| Crystal | Symmetry | Theory | Result |
|---|---|---|---|
| Sr2Ga2Al | Immm | HSE12s | theoretical band gap Eg 0.0 eV |
| HfPtS3Te | P3m1 | optB88-vdW | formation energy -1.1 eV atom⁻¹ |
| KCl2 | I4/mmm | HSE06 | theoretical smallest valence-to-conduction band gap at the same k-point 4.411 eV |
| PtAg3 | Pm-3m | rev-vdW-DF2 | formation energy 0.0 eV atom⁻¹ |